| compound | symmetry | case | theory | result |
|---|---|---|---|---|
| Cu | Fm-3m, #225 | Mo impurity on the (111) surface, unreconstructed, with the B step (close-packed, with a triangular microfacet), on the vicinal (332) surface with terraces 11.7 Å wide, one Mo per 7.6 Å of step, with Mo as an adatom on the terrace, in an fcc hollow | DFT-PBEsol | height relative to the unrelaxed terrace 1.92 Å; d_min(Mo-Cu) 2.49 Å |
| Ru | P63/mmc, #194 | Cu impurity on the (0001) surface, unreconstructed, with the A step (close-packed, with a square microfacet), on the vicinal (01-19) surface with terraces 10.5 Å wide on average, between A and B steps in turn, one Cu per 8.1 Å of step, with Cu as an adatom on the terrace, in an hcp hollow | DFT-PBEsol | height relative to the unrelaxed terrace 1.88 Å; d_min(Cu-Ru) 2.49 Å |